Compound; Space group; System; Functional; Remark; Defect formation enthalpy ΔHf [eV]
triclinic SnGe5; No. 1; neutral missing Ge atom (site 9 of 10), Ge-rich environment, 36 atoms per supercell; DFT-r2SCAN; -; 1.8
orthorhombic Cs2PdH2; No. 58; neutral missing Pd atom, vs. pure elements, 30 atoms/cell; DFT (LDA); doubtful: it includes the strain energy of another functional's geometry; 1.0
rhombohedral CuZn2GaSe4; No. 160; neutral antisite Zn on the Cu sublattice, vs. pure elements, 32 atoms/cell; DFT-PBEsol; -; -0.6
trigonal In3GaAl4N8; No. 156; neutral missing N atom (site 7 of 8), vs. pure elements, 48 atoms/cell; OFR2; doubtful: it includes the strain energy of another functional's geometry; 1.9
VB3; R-3m; neutral B interstitial, 32-atom cell, V-rich; DFT-r2SCAN; -; 3.1
tetragonal Mg2MnRh3; No. 123; neutral missing Mn atom, vs. pure elements, 24 atoms/cell; PET-OMat-S (machine-learned potential); -; 2.2
tetragonal Hf2Pd2Cu2InGa; No. 115; neutral N in an interstitial position, vs. pure elements, 32 atoms/cell; DFT-HSE06; doubtful: it includes the strain energy of another functional's geometry; 0.2
V3Rh5; Amm2; neutral Rh vacancy (site 2 of 3), 32-atom cell, Rh-rich; DFT-r2SCAN; doubtful: the cells may be in different spin or electronic states, so their differences needn't come from the stated change; 2.1
tetragonal Ti3Cu2Al; No. 123; neutral missing Al atom, vs. pure elements, 24 atoms/cell; TM; doubtful: it includes the strain energy of another functional's geometry; 3.6
monoclinic Sb3AsTe3; No. 12; neutral missing As atom, vs. pure elements, 42 atoms/cell; MACE-MPA-0 (machine-learned potential); doubtful: it includes the strain energy of another functional's geometry; 0.9
monoclinic K6Fe2O5; No. 8; neutral missing O atom (site 3 of 3), vs. pure elements, 26 atoms/cell; DFT-PBEsol; doubtful; 4.7
orthorhombic CuRh2Sn2; No. 51; neutral missing Rh atom (10-fold site), vs. pure elements, 30 atoms/cell; DFT-HSE06; doubtful: it includes the strain energy of another functional's geometry; 1.4
hexagonal LiF2H; No. 194; neutral missing Li atom, vs. pure elements, 32 atoms/cell; PET-OMat-S+D3(BJ) (machine-learned potential); -; 6.7
rhombohedral Hf2S3; No. 148; neutral missing Hf atom (site 1 of 3), S-rich environment, 30 atoms per supercell; DFT-PBEsol; doubtful: it relaxed to a cell whose proportions differ from the given one's by over 8%; -2.4
tetragonal CoNi6Sb; No. 123; neutral missing Ni atom (next to 4 Co and 8 Ni), vs. pure elements, 32 atoms/cell; DFT-r2SCAN; -; 2.0
orthorhombic WMo3S6Se2; No. 44; neutral H in an interstitial position, vs. pure elements, 24 atoms/cell; r2SCAN+rVV10; doubtful: it includes the strain energy of another functional's geometry; 1.4